| Crystal | Symmetry | System | Theory | Mean atomic volume [Å^3/atom] |
|---|---|---|---|---|
| La4RhAg2In | R-3m | +2% equibiaxial strain in (0001) | DFT (r2SCAN) | 27.7 |